compound  system  theory  remark  thermochemical threshold energy at 0 K [eV]
gas-phase dissociative ionization e⁻ + B(SiMe3)Cl2 → B(SiMe3)Cl + Cl⁺ + 2 e⁻  -  ωB97M-V//ωB97X-D3(BJ)  not checked against measurements  18.16
Cl atom loss from gaseous SnCl₂(thf) upon electron attachment to leave SnCl(thf)⁻ as weakly associated fragments  thf: tetrahydrofuran  PBE0-D3(BJ)//ωB97X-D3(BJ)  not checked against measurements  3.05
I-loss channel forming InI₂⁻ in DEA to gaseous InI₃  -  CCSD(T)//ωB97X-D3(BJ)  not checked against measurements  -0.79
the gas-phase dissociative electron attachment e⁻ + CHClI2 → CClI2⁻ + H  -  B2GP-PLYP-D3(BJ)//ωB97X-D3(BJ)  not checked against measurements  1.55